Computed values

crystal	case	theory	remark	stable defect charge at E_F = 0, with E_F measured from the VBM of bixbyite In2O3 [e]	equilibrium charge state (E_F at the CBM of bixbyite-type In2O3) [e]
substitutional Cu on the In site near the amorphous Al2O3/bixbyite In2O3(001) interface	at a depth of 3.7 Å from interface 1 in bixbyite In2O3	r²SCAN	one site in one model; shallow levels aren't counted	0.00	-1